First-principles data

Q: What does r²SCAN give for AgSc₂AsSe₂ (I4̄m2, no. 119) (uniaxially strained by +1% along [100]) (remark: without LO-TO splitting)?
A: The highest optical phonon frequency at Γ is 274 1/cm.

Task: estimate the r2SCAN-L result for Ti₆AlSb₂ (P6̄2m, no. 189) (lattice fixed to that of Ti₆SnSb₂).
Answer: computed band gap E_g 0.00 eV

Q: What does HSE give for Lu2Ga (I4/mmm)?
A: The volume is 24.6 Å3/atom.

Q: What does rev-vdW-DF2 give for rhombohedral boron nitride (uniaxially strained by +1.5% along [112̄0])?
A: The lowest zone-centre optic mode frequency (negative when imaginary) is 743.4 1/cm.

Q: What does PET-MAD-S 1.6 (machine-learned potential) give for Ti₃Si₅C₈ (P3m1, no. 156)?
A: The volume is 11.4 Å3/atom.

Q: What does GGA-PBEsol give for ordered Ga₀.₅Al₀.₅Se (Pnma, no. 62)?
A: The polycrystalline shear wave velocity is 2.188 km/s and the θ_D from the mean sound velocity is 253.3 K.

Task: estimate the r²SCAN result for Ta₄Au (Fmmm, no. 69) ((010) biaxial strain, ε = -3%).
Answer: unit cell dimension a 3.329 Å, lattice parameter b 4.713 Å, c-axis length 22.09 Å, D_calc 17.64 g cm⁻³, mean NN distance 2.754 Å and shortest Ta–X distance (X in the first shell) 2.749 Å

Task: estimate the PET-MAD-S 1.6 (machine-learned potential) result for Sc2S (P63/mmc).
Answer: heat of formation -1.33 eV per atom

Task: estimate the GGA-PBEsol result for BeCdSn₂P₄ (I4̄, no. 82) (remark: doubtful).
Answer: electron effective mass 0.12 m_e

Task: estimate the HISS result for ordered In₀.₂₅Al₀.₇₅As (Pmm2, no. 25).
Answer: computed band gap E_g 2.25 eV

Q: What does DFT-LDA give for Ti4ZrCu (P4/mmm)?
A: The heat of formation is -0.03 eV per atom.

Q: What does MACE-MPA-0 (machine-learned potential) give for LiLuC₂O₆ (R3̄, no. 148)?
A: The stiffness matrix element C44 is 16.18 GPa, the Poisson's ratio from the Hill-averaged bulk and shear moduli is 0.302, the speed of sound (longitudinal, polycrystalline) is 4.510 km/s, the polycrystalline shear wave velocity is 2.403 km/s and the θ_D from the mean sound velocity is 363.3 K.

Q: What does rVV10 give for SnMgSeTe (P63mc)?
A: The computed band gap E_g is 0.74 eV.

Q: What does evGW@r2SCAN give for dehydroxylated pyrophyllite (Al₂Si₄O₁₁)?
A: The computed band gap E_g is 8.39 eV.

Task: estimate the HSE result for MgZn2CdS2Se2 (Pm).
Answer: computed minimum direct energy gap 2.607 eV

Q: What does GGA-PBEsol give for Tl₂Ga₂AlAs₅ (R3m, no. 160)?
A: The DOS near E_F (about ±0.2 eV) is 0.034 states/eV per atom, the shear modulus (VRH average) is 29.78 GPa, the Young's modulus (Voigt–Reuss–Hill average) is 76.35 GPa, the stiffness matrix element C11 is 102.2 GPa, the stiffness matrix element C12 is 38.24 GPa and the stiffness matrix element C13 is 32.62 GPa.